Simulation summary

According to HSE06, an O vacancy occupied by a single H atom in amorphous In-Ga-Zn-O (In:Ga:Zn = 2:3:1) (averaged over sites, E$_F$ = CBM, ½O$_2$ and ½H$_2$ references) (remark: a learned potential made the glass; not checked against measurements) has an E$_{form}$, charge state +1 of 3.28 eV.

According to RPBE//rev-vdW-DF2, Mo(H2O)(NH) adsorbed on Mo/N-terminated β-Mo2N(001) (remark: the same calculation in rev-vdW-DF2 missed its lab check) has a reaction energy to form it from solid molybdenum and gaseous NH$_3$, H$_2$O and H$_2$ of 0.94 eV.